Simulation summary

perovskite-phase SrZrO3 with 1 scandium and 1 tantalum co-substituted for zirconium in every 8 formula units, lowest-energy configuration found, zero stress, space group P-1, pseudocubic axes with a ≤ b ≤ c | PBEsol on r²SCAN+rVV10 geometries (remark: not checked against measurements) | mean Born effective charge Z*_aa of O -2.78 e | average Born effective charge of O along the b axis -2.81 e | average Born effective charge of O along the c axis -2.82 e
clean (-111)-oriented monoclinic ZrO2 surface, surface Zr atom (bonded to 6 O, and to Cl of the adsorbate; 1.3 Å below the adsorbate-free surface's top heavy atom; one of 2 alike) beside reacted SiH3Cl (split into SiH3 (on O) and Cl (on Zr)), areal coverage of 0.75 per square nanometer | r²SCAN ΔSCF on r²SCAN+rVV10 geometries (remark: its lab check passed, but had no case like this; other products may be lower; less sure for a transition metal in a compound) | Zr 3d5/2 binding energy shift relative to the substrate peak 0.07 eV | Zr 3d5/2 initial-state shift vs. the substrate line 0.05 eV | core-hole screening contribution to the Zr 3d5/2 BE shift relative to the substrate signal 0.02 eV
α-cristobalite SiO2(101) with 4.9 Q³ silanols/nm², V atom (in Cl2HOV; bonded to O and 2 Cl, and to 2 O of the surface) of the adsorbed product of the step O-VCl3* + H2O + H2O → O-VCl2(OH)* + HCl + H2O (earlier: VCl4 binds at O-H and loses Cl as HCl), areal coverage of 0.61 per square nanometer | r²SCAN ΔSCF on r²SCAN+rVV10 geometries (remark: not checked against measurements; the product may have lower forms; about the mean of a spin-split line; less sure for a transition metal in a compound) | initial-state effect on the vanadium 2p3/2 binding-energy shift with respect to V bound to O and 3 Cl in gas-phase VOCl3 -0.82 eV
aqueous cleavage of the Si-O bond of SiF-O at a corner of the prism Si6O9, on the edge between its two triangles, whose other corners bear H (a cluster model of SiO2) by H3PO4, 3 additional explicit water molecules, 1 M etchant, associative pathway, not the lowest path found | PBE0-D3(BJ)/SMD//B3LYP-D4 (remark: this method missed its lab check) | ΔG‡(25 °C, largest rise from reactants or any earlier minimum) 77.3 kJ/mol